At the rev-vdW-DF2 level, the reaction Rh(cod)(Cp)* → Rh(Cp)* + cod* on Rh(211) precovered with 7.3 CO per nm² (1.78 nm² cell, cod: 1,5-cyclooctadiene) (remark: the barrier may be far too high, as the path may not begin at the reactant's lowest pose; DFT didn't follow the whole path) shows a d(Rh–C) at the transition state for the bond being cleaved of 2.97 Å, a magnitude of the TS imaginary frequency with the slab atoms held fixed of 91 cm^-1, a total net Bader charge of the adsorbed species in the TS geometry of 0.19 e and a ΔE_ZPE‡ for the forward reaction of -0.11 eV.